With DFT-r2SCAN, we obtain for Sc2SbSe in R-3m an atomic volume of 22.8 Å³/atom.
Calculations on orthorhombic TaMoPt₂Al₄ in Pmmm, #47 with DFT-r2SCAN yield a theoretical density of 10.57 g/cc, an average distance from each atom to its closest neighbor of 2.676 angstrom, a unit-cell edge length a of 3.622 angstrom, a b lattice parameter of 3.930 angstrom, a lattice parameter c of 8.557 angstrom and an avg. NN distance at the Ta site (12 neighbors) of 2.794 angstrom.
Calculations on tetragonal Y₃Zn₂Al in P4/mmm, #123 with SevenNet-0 (machine-learned potential) (remark: without LO-TO splitting) yield an ω_max(Γ) of 210 cm-1.
With CHGNet 0.3.0 (machine-learned potential), we obtain for cubic ordered Ba₀.₇₅Sr₀.₂₅O in Pm-3m, #221 an atomic volume of 21.1 Å³/atom.